With DFT-r2SCAN, we obtain for LiInSi2O6 pyroxene a computed bandgap energy of 4.58 eV.
Calculations on Nd3O3(PO4) (C2/m) with DFT-r2SCAN yield a P–O nearest-neighbor distance of 1.53 Å and a Nd–O nearest-neighbor distance of 2.30 Å.
Calculations on V6IrAl (Amm2, #38) with DFT-r2SCAN yield a mean Bader atomic volume of vanadium of 11.9 Å^3, a mean Bader atomic volume of iridium of 23.5 Å^3 and a mean Bader atomic volume of aluminum of 12.4 Å^3.
Calculations on C5H9BCl3CuNO3 (Cc) with DFT-HSE06 yield a computed bandgap energy of 3.37 eV.